Simulation summary

rev-vdW-DF2 predicts that atomic H on CO-precovered Ru(0001) (3.9 CO/nm²) (1.02 nm² cell) has a closest H(ads)–Ru(surf) contact of 1.89 Å.